First-principles data

At the r²SCAN level, Ag2FeGeS4 in I-4 shows an elastic constant (C11) of 81.3 GPa, an elastic constant (C12) of 58.5 GPa, an elastic constant (C13) of 56.8 GPa, an elastic constant (C33) of 78.7 GPa, an elastic constant (C44) of 22.9 GPa and an elastic constant (C66) of 29.1 GPa.
At the r²SCAN level, GdCaO2 in R-3m shows a states at the Fermi level per eV per atom of its element (Ca 3d) of 0.15, a states at the Fermi level per eV per atom of its element (Gd 5d) of 0.67, a states at the Fermi level per eV per atom of its element (Gd 4f) of 0.11 and a states at the Fermi level per eV per atom of its element (O 2p) of 0.048.